Computed values

rhombohedral Mg₄RhAu₂Ag in R-3m by PBEsol+DMFT -> largest long-lived d-shell local moment in the paramagnetic state 0.041 Bohr magnetons, largest instantaneous d-electron local moment 0.934 Bohr magnetons
monoclinic LaY₅P₂As₄ in C2/m by DFT (PBEsol) -> E_form -1.6 eV/atom
tetragonal Co₂Ni₃ in I4/mmm by r2SCAN+rVV10 -> magnetic moment 1.2 Bohr magnetons per atom
Mg2Cd4Se5Te in P3m1, Al substituting for Mg (next to 3 Se and 1 Te), 1 in 8 by HSE06 hybrid DFT -> computed width of the largest electronic gap close to E_F 1.149 eV, computed electronic gap between occupied and empty levels 0.000 eV
Ga4SeS3Te2 in Cm by HSE06 hybrid DFT -> mean atomic volume 27 Å³ per atom
tetragonal Sr₂Sc₂Bi₂S in I4/mmm by r2SCAN+SOC -> density of states within about 0.4 eV of the Fermi energy 0.937 states/eV per atom
kesterite CZGeS, chromium replacing germanium (Cr_Ge), 1/4 substitution by r2SCAN meta-GGA -> ΔE_sub -0.5 eV
hexagonal CsLaTe₂ in P6₃/mmc, neutral tellurium-site vacancy (V_Te), supercell size: 32 atoms by PBEsol+D3(BJ) (remark: doubtful: the moment doesn't fit the electron count, so bands are partly filled on this k-mesh) -> computed width of the largest electronic gap close to E_F 1.321 eV, computed electronic gap between occupied and empty levels 0.000 eV